Computed values

Crystal & Space group & Case & Method & Remark & Result \\
\hline
SrCdBiH & P4/nmm & - & r2SCAN & doubtful & refractive index at 589 nm 4.664 \\
TaW & Pm3̄m & - & r2SCAN & doubtful: two programs disagree under PBEsol & refractive index at 589 nm 2.678; extinction coefficient at 589 nm 2.625; extinction coefficient at 193 nm 3.738 \\
ordered HfTa₀.₅Nb₀.₅Mn₂ & P4/mmm & superlattice with a 1 + 1 repeat & r2SCAN & doubtful: two programs disagree under PBEsol & refractive index at 589 nm 4.808; extinction coefficient at 589 nm 2.907; extinction coefficient at 193 nm 2.905 \\
IrGe & Pnma & - & MVS & doubtful & refractive index at 589 nm 3.287 \\
TaVPd & P4mm & 1 + 1 superlattice & r2SCAN & doubtful & refractive index at 589 nm 3.424 \\
VCr2 & Fd-3m & - & PBEsol & doubtful: two programs disagree under PBEsol & refractive index at 589 nm 4.540; extinction coefficient at 589 nm 4.992; refractive index at 193 nm 1.099 \\
NbMoRu₂Co₂ & P6̄m2 & superlattice with a 1 + 1 repeat & PBEsol & doubtful: two programs disagree under PBEsol & refractive index at 589 nm 4.972; extinction coefficient at 589 nm 5.080; extinction coefficient at 193 nm 2.873 \\
LaGaTe2 & Pmn21 & - & PBEsol & doubtful & refractive index at 589 nm 5.192 \\
ordered Cd₀.₅Hg₀.₅SnSe & Pccm & superlattice with a 1 + 1 repeat & r2SCAN & doubtful & refractive index at 589 nm 3.725 \\
HfNbMn₂ & P4/mmm & - & PBEsol & doubtful: two programs disagree under PBEsol & refractive index at 589 nm 4.503; extinction coefficient at 589 nm 4.040; extinction coefficient at 193 nm 2.960 \\